Calculated properties

Zn4CdO5 (Imm2) by PBEsol -> ΔHf -1.38 eV per atom
NbTa3O10 (Pm) by PBE (remark: doubtful: it includes the strain energy of another functional's geometry) -> ΔHf -2.78 eV per atom
GaIn3N4 (P3m1) by PBE+D3(BJ) (remark: doubtful: it includes the strain energy of another functional's geometry) -> ΔHf -0.04 eV per atom
VMnNaF6 (P4_2nm) by PBE+U -> ΔHf -3.13 eV per atom
CuGaSSe (P-6m2) by PBE+D3(BJ) -> ΔHf -0.29 eV per atom
Rb5PH2 (P4/mmm) by PET-OMat-S+D3(BJ) (machine-learned potential) -> ΔHf -0.13 eV per atom
LuS2 (P4/nmm) by PET-OMat-S (machine-learned potential) -> ΔHf -1.60 eV per atom
CdTe (P6_3/mmc) by PBE+D3(BJ) (remark: doubtful: it includes the strain energy of another functional's geometry) -> ΔHf -0.23 eV per atom [lab value: CdTe (F-43m): formation enthalpy -92 kJ/mol (298 K)]
TiSi3O8 (C222) by PBE -> ΔHf -2.65 eV per atom
YIn3O6 (R3) by MACE-MPA-0 (machine-learned potential) -> ΔHf -2.20 eV per atom
Ti7NbN8 (C2/m) by PBE (remark: doubtful: it includes the strain energy of another functional's geometry) -> ΔHf -1.60 eV per atom
MgSr2TeO6 (C2/m) by PBE (remark: doubtful: it includes the strain energy of another functional's geometry) -> ΔHf -2.30 eV per atom
AgAu (Pm) by MACE-MPA-0 (machine-learned potential) -> ΔHf -0.04 eV per atom [lab value: Ag0.5Au0.5 (alloy, Fm-3m): formation enthalpy -0.95 kcal/mol (solid solution)]
Hf2GeSiO8 (Cmm2) by optB86b-vdW -> ΔHf -2.95 eV per atom
Bi4PO4I (C2/m) by PBE -> ΔHf -0.82 eV per atom
GeZrO3 (Amm2) by LDA -> ΔHf -2.64 eV per atom